Computed values

1. a-In–Ga–Zn–O with cation ratio In:Ga:Zn = 5:1:3, In atom (bonded to 6 O at 2.12 to 2.42 Å), defect-free quenched configuration #6: r²SCAN with semicore states (remark: such values missed their lab check, which had only other elements; a learned potential made the glass) ¹¹⁵In quadrupolar coupling constant C_Q -167 MHz
2. β-Si3N4 [P63/m], germanium-for-silicon substitution paired with a germanium-for-silicon substitution, charge -1, spin 1/2, about C1 symmetry, nucleus: Ge with 4 N at 1.87 to 1.93 Å, part of the defect and with the most spin: hybrid DFT (HSE06) (remark: this charge is never the stable one; the isotropic part lacks core polarization) principal HFCC A(⁷³Ge), smallest in magnitude -560 MHz, intermediate-magnitude principal value of the ⁷³Ge hyperfine tensor -563 MHz, ⁷³Ge principal hyperfine coupling constant (largest in magnitude) -595 MHz
3. C on O's site with added H near the interface of amorphous HfO2 on amorphous InGaZn4O7, 0.2 Å into the amorphous HfO2 from interface 1: hybrid DFT (HSE06) (remark: one site in one model; a metastable level; the glass itself may hold the carrier; the passivant doesn't stay bonded at the defect; includes a wider rearrangement of the stack; this method missed its lab check) (+4/+3) charge transition level above the a-InGaZn4O7 VBM 2.34 eV, (+2/+1) charge transition level above the a-InGaZn4O7 VBM 2.39 eV
4. N diffusion along the Σ3(111)[1-10] symmetric tilt GB in bcc Ta: DFT-PBEsol (remark: the same calculation in r2SCAN missed its lab check) segregation energy from the energetically most favorable site in bulk tantalum (negative if exothermic) -0.68 eV
5. bond scission of adsorbed CH3CO that gives CH3C* and O* on iridium (100): optB88-vdW//rev-vdW-DF2 (remark: the same calculation in rev-vdW-DF2 missed its lab check) activation barrier relative to the adsorbed reactant 0.53 eV
6. diamond(100)-(2×1), with one H on each dimer atom, etch step (*C)2(*CH)CH + H2O(g) → (*C)2CH(OH) + *CH2 (H2O breaking the C-C dimer bond), lateral cell size: 1.01 nm²: r²SCAN+rVV10 (remark: this method missed its lab check on barriers; the saddle may be that of another motion) intrinsic activation barrier (referenced to the adsorbed reactants) 3.48 eV, saddle-point energy relative to the separated-reactant asymptote 3.32 eV, backward activation energy Ea,b 1.72 eV, overall energy barrier (largest rise from any state to a later one) 3.48 eV
7. inward diffusion of C at the TiN(100) surface, C coverage 1.4 atoms/nm², from the most stable surface site to the most stable subsurface site up to 2.15 Å deep: r²SCAN+rVV10 on rescaled rev-vdW-DF2 geometries (remark: not checked against measurements; run without spin, though it may be magnetic) overall ΔE‡ (no ZPE correction) 0.57 eV
8. surface reaction between Al(CH3)3Cl* and WO2Cl* giving Al(CH3)2Cl* and WO2(CH3)Cl* on tungsten (110): harmonic transition-state theory on optB88-vdW//rev-vdW-DF2 (remark: the same calculation in rev-vdW-DF2 missed its lab check on barriers; a bond is so stretched that an adsorbate may be little more than its pieces; only an estimate, as no saddle converged) log₁₀(k1/s⁻¹), forward step, per site with θ = 1 for each adsorbed reactant, T = 200 °C 1.2, log₁₀(k1/s⁻¹), forward step, per site with θ = 1 for each adsorbed reactant, T = 300 °C 3.1, log₁₀(k1/s⁻¹), forward step, per site with θ = 1 for each adsorbed reactant, T = 400 °C 4.4
9. interstitial O near the interface of amorphous SiO2 on monolayer MoS2, 7.8 Å into the amorphous SiO2 from interface 2, bonded to 1 O + 1 Si at charge 0, bonded to 2 Si at charge -2: HSE06+D3(BJ) (remark: one site in one model; a metastable level; this method missed its lab check) 1D configuration coordinate offset ΔQ, charge states -1/-2 5.0 amu^½ Å
10. the reaction MoOI2* → MoI2* + O* on Si-terminated Mo5Si3(110): harmonic transition-state theory on r²SCAN+rVV10//rev-vdW-DF2 (remark: the same calculation in rev-vdW-DF2 missed its lab check on barriers; the saddle has no imaginary mode on a rigid slab) log10 of the forward rate constant in s⁻¹ at 200 °C 8.6, log10 of the forward rate constant in s⁻¹ at 300 °C 9.4, log10 of the forward rate constant in s⁻¹ at 400 °C 9.9, common logarithm of the rate constant of the back reaction in s⁻¹ per site, at 300 °C and unit coverages 1.7
11. a-InGaO (In:Ga = 2:1), O atom (neighbours Ga at 1.92 Å (which has 5 O), In at 2.04 Å (5 O), In at 2.13 Å (5 O)), quenched structure 3, no defects, broadening of 1 eV, energy axis shifted so the ZnO peak matches experiment: LAK with a full core hole on r²SCAN geometries (remark: such values missed their lab check; a learned potential made the glass) O K-edge absorption onset at a cross section of 0.25 Mb 531.26 eV, centroid energy of the O K-edge absorption spectrum between 528 and 548 eV 539.00 eV, energy position of peak 1 of 5 in the O K-edge X-ray absorption near-edge structure 532.6 eV, O K-edge absorption peak energy (2nd of 5 peaks) 534.6 eV, position of the 3rd of 5 oxygen K-edge X-ray absorption peaks 537.5 eV, X-ray absorption peak energy Ep (O K edge, 4th of 5 peaks) 539.6 eV
12. hafnium nitride HfN [Fm-3m], vacancy-assisted tin migration, replacing nitrogen, with a nitrogen-site vacancy as its partner: RPBE on r²SCAN geometries (remark: not checked against measurements) solute–vacancy binding enthalpy at 0 K (positive when the pair is bound) 0.30 eV
13. the reaction SiH3N(CH3)2* → N(CH3)2* + SiH3* on Co/Si-terminated CoSi(100) precovered with 13.7 Si per nm², 1.17 nm² cell: r²SCAN+rVV10//rev-vdW-DF2 (remark: the same calculation in rev-vdW-DF2 missed its lab check on clean surfaces' barriers; the slab's lower magnetic state isn't used) activation barrier relative to the adsorbed reactant 0.45 eV, transition-state energy relative to the gas-phase reactant -0.62 eV
14. gaseous Mo(NH2)Cl3: r²SCAN-D4//ωB97X-D3(BJ) (remark: the singlet is spin-contaminated, so the true gap may be twice this) singlet–triplet energy difference (singlet minus triplet) 35.4 kJ mol⁻¹
15. amorphous In-Ga oxide (In:Ga = 1:2), Ga atom (bonded to 4 O; to 5 O without the defect; 2.03 Å from the defect) at an O vacancy (charge +2; the missing O was bonded to 1 In and 2 Ga; nearest metals Ga at 2.0 Å, Ga at 2.1 Å, In at 2.2 Å, Ga at 3.3 Å and Ga at 3.5 Å): DFT (r2SCAN) (remark: not checked against measurements; a learned potential made the glass; without the cell's charged background, about 0.2 eV higher per unit of positive charge; with the core hole its sign may differ) Ga 1s binding energy shift without final-state effects, relative to the Ga average in the defect-free film 0.57 eV, Ga 1s binding energy shift without final-state effects, relative to the same atom in the absence of the defect 0.62 eV
16. pristine Mo(110), band of the bend of SiH bonded to three Mo (the higher in wavenumber of 2 such; 2 modes per cell) at the reacting site after the step Si2H6 → SiH3* + SiH3*, slab model with a cell area of 1.1 nm²: r²SCAN+rVV10 (remark: not checked against measurements; the product may have lower forms) infrared intensity per cell for polarization perpendicular to the surface 0.0 km/mol